Calculated properties

Within HSE06-D3(BJ)//r2SCAN+rVV10, the etch step (*Si)SiI3 + HI(g) → *SiH + SiI4(g) (HI breaking the last Si-Si back bond; once the site has reacted with 2 HI) on Si(111), with one H on each top Si atom (1.15 nm² cell) (remark: r2SCAN+rVV10 missed its lab check on barriers; a lower path may exist; may include the relief of strain in an etched pit; other bonds change too) is found to have a ΔE‡_rev (adsorbed products → TS) of 2.24 eV.